According to binary-encounter-Bethe (BEB) theory on Hartree-Fock orbitals with an ωB97M-V threshold, gaseous Zn(OtBu) (name: (tert-butoxo)zinc) (remark: not checked against measurements) has a total electron impact ionisation cross-section at 70 eV of 14.9 Å², a total electron impact ionisation cross-section at 100 eV of 14.7 Å², a total electron impact ionisation cross-section at 200 eV of 12.1 Å², a total electron impact ionisation cross-section at 500 eV of 7.47 Å² and a total electron impact ionisation cross-section at 1000 eV of 4.66 Å².

At the r2SCAN with semicore states level, an In atom (bonded to 5 O at 2.06 to 2.21 Å) in In-Ga-Zn oxide (amorphous, 4:1:1 metal atomic ratio) (pristine, quenched model 1) (remark: such values missed their lab check, which had only other elements; a learned potential made the glass) shows a C_Q(¹¹⁵In) of -279 MHz.

At the LAK + Boltzmann transport with a constant mean free path level, SrCd2Ga2 (I4/mmm) (r2SCAN structure) (remark: the same calculation in r2SCAN missed its lab check) shows an apparent carrier conc. n<sub>Hall</sub> at 295 K (from magnitude of avg. R<sub>H</sub>) of 3.38 ×10²² cm⁻³ and a Hall mobility per nanometre of carrier mean free path (T = 295 K) of 1.24 cm² V⁻¹ s⁻¹.

At the PBE0-D3(BJ)//ωB97X-D3(BJ) level, the gas-phase ion-pair formation e⁻ + Al(CF3)Cl → Al(CF3)⁺ + Cl⁻ + e⁻ (remark: not checked against measurements) shows a reaction threshold energy from thermochemistry at 0 K of 8.50 eV.

At the ωB97M-V//ωB97X-D3(BJ) level, the gas-phase dissociation AlMe3(OH2) → AlMe2(OH2) + CH3 (remark: not checked against measurements) shows a bond dissociation energy (BDE) at 0 K of 3.79 eV.

According to PBEsol on r2SCAN geometries, Co migration by the vacancy mechanism in VN (P-6m2) (on N's site, paired with a vacancy of N, rich limits set by the pure elements or spontaneous vacancies, ignoring other compounds) (remark: the same calculation in r2SCAN missed its lab check; an upper bound; a lower path may be missing; diffusion in real samples may be far faster) has a V-rich activation energy for diffusion via equilibrium vacancies of 3.50 eV and a N-rich activation energy for diffusion via equilibrium vacancies of 6.26 eV.

According to r2SCAN+rVV10//rev-vdW-DF2, the reaction CH3C(CH2)CH2* → tmm* + H* on Ru/Si-terminated CsCl-type RuSi(110) (tmm: trimethylenemethane) (remark: the same calculation in rev-vdW-DF2 missed its lab check) has an activation barrier relative to the adsorbed reactant of 1.15 eV.

At the PBEsol on r2SCAN+rVV10 geometries level, anatase TiO2 with 4 F for O and 1 Ti vacancy in 16 formula units (lowest arrangement found, stress-free, space group C2, the ideal anatase cell's axes a ≤ b) (remark: this method missed its lab check) shows an optical dielectric constant ε<sub>opt</sub> (E ∥ a) of 6.12, a b-axis optical permittivity of 6.12 and a c-axis electronic dielectric constant of 5.73.